A Ga(Zn)-Li(Zn) pair in monoclinic indium gallium zinc oxide (space group P2/m) (an ordered alloy) was studied in hybrid DFT (HSE06) (remark: shallow levels aren't counted), where its max. stable charge state equals 1 e and its lowest charge at which the defect is stable equals 0 e.